Mg4PdGa [C2/c] was studied in r2SCAN, where its imaginary part of the interband dielectric function at 3 eV equals 7.7 and its imaginary part of the interband dielectric function at 5 eV equals 2.4.
Within r2SCAN, Ca2PtGa3 [P63/mmc] is found to have an imaginary part of the interband dielectric function at 0.5 eV of 29, an imaginary part of the interband dielectric function at 0.75 eV of 24, an imaginary part of the interband dielectric function at 1 eV of 29, an imaginary part of the interband dielectric function at 1.25 eV of 29, an imaginary part of the interband dielectric function at 1.5 eV of 28 and an imaginary part of the interband dielectric function at 2 eV of 22.
Within r2SCAN, ScMg3Zn8 [R3m] is found to have an imaginary part of the interband dielectric function at 3 eV of 13 and an imaginary part of the interband dielectric function at 5 eV of 3.6.
Within r2SCAN, Pd3Zn2Si [Cmmm] is found to have an imaginary part of the interband dielectric function at 3 eV of 6.6 and an imaginary part of the interband dielectric function at 5 eV of 6.3.
Within r2SCAN+rVV10, SrCa2Cu2 [Cmc2_1] is found to have an imaginary part of the interband dielectric function at 3 eV of 3.3 and an imaginary part of the interband dielectric function at 5 eV of 2.3.
Within r2SCAN, FeRhAl2 [P4/mmm] is found to have an imaginary part of the interband dielectric function at 0.5 eV of 11, an imaginary part of the interband dielectric function at 0.75 eV of 31, an imaginary part of the interband dielectric function at 1 eV of 34, an imaginary part of the interband dielectric function at 1.25 eV of 37, an imaginary part of the interband dielectric function at 1.5 eV of 33 and an imaginary part of the interband dielectric function at 2 eV of 16.
CsCl-type LuHg [Pm-3m] was studied in r2SCAN, where its imaginary part of the interband dielectric function at 3 eV equals 13 and its imaginary part of the interband dielectric function at 5 eV equals 3.9.
Within r2SCAN, NbV2W3 [C2/m] is found to have an imaginary part of the interband dielectric function at 3 eV of 21 and an imaginary part of the interband dielectric function at 5 eV of 19.
Within r2SCAN, CaHf2Zr3N6 [C2/m] is found to have an imaginary part of the interband dielectric function at 3 eV of 1.8 and an imaginary part of the interband dielectric function at 5 eV of 4.3.
Within r2SCAN, Sr2Pd6SiB [R-3m] is found to have an imaginary part of the interband dielectric function at 3 eV of 9.3 and an imaginary part of the interband dielectric function at 5 eV of 4.6.
Within r2SCAN, YNi2B2C [I4/mmm] is found to have an imaginary part of the interband dielectric function at 3 eV of 11 and an imaginary part of the interband dielectric function at 5 eV of 6.2.
Within r2SCAN, SrRhV2O8 [P-3m1] is found to have an imaginary part of the interband dielectric function at 0.5 eV of 10, an imaginary part of the interband dielectric function at 0.75 eV of 0.39, an imaginary part of the interband dielectric function at 1 eV of 0.19, an imaginary part of the interband dielectric function at 1.25 eV of 1.1, an imaginary part of the interband dielectric function at 1.5 eV of 1.9 and an imaginary part of the interband dielectric function at 2 eV of 0.84.
Within r2SCAN, CaGaSn [P6_3/mmc] is found to have an imaginary part of the interband dielectric function at 3 eV of 22 and an imaginary part of the interband dielectric function at 5 eV of 6.9.
YCu4Al [Cmmm] was studied in r2SCAN, where its imaginary part of the interband dielectric function at 0.5 eV equals 86, its imaginary part of the interband dielectric function at 0.75 eV equals 47, its imaginary part of the interband dielectric function at 1 eV equals 26, its imaginary part of the interband dielectric function at 1.25 eV equals 22, its imaginary part of the interband dielectric function at 1.5 eV equals 15 and its imaginary part of the interband dielectric function at 2 eV equals 6.9.
CaMg5 [P6/mmm] was studied in r2SCAN, where its imaginary part of the interband dielectric function at 3 eV equals 4.4 and its imaginary part of the interband dielectric function at 5 eV equals 1.4.
WOs3 [P63/mmc] was studied in r2SCAN, where its imaginary part of the interband dielectric function at 0.5 eV equals 84, its imaginary part of the interband dielectric function at 0.75 eV equals 39, its imaginary part of the interband dielectric function at 1 eV equals 31, its imaginary part of the interband dielectric function at 1.25 eV equals 35, its imaginary part of the interband dielectric function at 1.5 eV equals 25 and its imaginary part of the interband dielectric function at 2 eV equals 19.
AgAuSb4 [P2/m] was studied in r2SCAN+rVV10, where its imaginary part of the interband dielectric function at 3 eV equals 7.0 and its imaginary part of the interband dielectric function at 5 eV equals 2.2.
Ag8In2Al [C2/m] was studied in r2SCAN, where its imaginary part of the interband dielectric function at 3 eV equals 10 and its imaginary part of the interband dielectric function at 5 eV equals 3.3.
Within r2SCAN, Mg14HfAl [Amm2] is found to have an imaginary part of the interband dielectric function at 3 eV of 7.0 and an imaginary part of the interband dielectric function at 5 eV of 1.3.
Within r2SCAN, Sc2Cu3Ga4 [Cmce] is found to have an imaginary part of the interband dielectric function at 3 eV of 12 and an imaginary part of the interband dielectric function at 5 eV of 9.3.
La2PdAgAs2O2 [P-4m2] was studied in r2SCAN, where its imaginary part of the interband dielectric function at 0.5 eV equals 15, its imaginary part of the interband dielectric function at 0.75 eV equals 12, its imaginary part of the interband dielectric function at 1 eV equals 2.4, its imaginary part of the interband dielectric function at 1.25 eV equals 1.7, its imaginary part of the interband dielectric function at 1.5 eV equals 1.4 and its imaginary part of the interband dielectric function at 2 eV equals 1.3.
Within r2SCAN, Y2Zn3Ge [Fmmm] is found to have an imaginary part of the interband dielectric function at 0.5 eV of 54, an imaginary part of the interband dielectric function at 0.75 eV of 30, an imaginary part of the interband dielectric function at 1 eV of 17, an imaginary part of the interband dielectric function at 1.25 eV of 16, an imaginary part of the interband dielectric function at 1.5 eV of 24 and an imaginary part of the interband dielectric function at 2 eV of 13.
Within r2SCAN, Ti3PtO [I4/mcm] is found to have an imaginary part of the interband dielectric function at 3 eV of 15 and an imaginary part of the interband dielectric function at 5 eV of 9.9.
Within r2SCAN, BaMg2AuIn [I4mm] is found to have an imaginary part of the interband dielectric function at 3 eV of 4.4 and an imaginary part of the interband dielectric function at 5 eV of 4.1.